First-principles data

1. Mg2Pt3Al2 (space group R-3m): DFT (r2SCAN) N(E_F) including spin-orbit coupling 0.22 per eV per atom, binding energy per atom relative to free atoms (SOC included) 4.69 eV/atom
2. La8RuRhIr2 (space group P2/m): DFT (r2SCAN) N(E_F) including spin-orbit coupling 0.74 per eV per atom, binding energy per atom relative to free atoms (SOC included) 5.13 eV/atom